La2Ni3RhSn4 in P-4m2 was studied in DFT (r2SCAN), where its Rh atomic magnetic moment μ(Rh) equals 0.29 Bohr magnetons. Within r²SCAN+rVV10, Pd₃VTe₄ in P4̄3m, #215 is found to have a Pd atomic magnetic moment μ(Pd) of 0.05 Bohr magnetons and a V atomic magnetic moment μ(V) of 1.39 Bohr magnetons. WNi₂Ir₂ in C2/m, #12 was studied in DFT (r2SCAN), where its Ni atomic magnetic moment μ(Ni) equals 0.27 Bohr magnetons and its Ir atomic magnetic moment μ(Ir) equals 0.11 Bohr magnetons. Mg2NiIrO6 in P21/c was studied in r²SCAN+U, where its Ni atomic magnetic moment μ(Ni) equals -1.54 Bohr magnetons and its Ir atomic magnetic moment μ(Ir) equals 1.06 Bohr magnetons.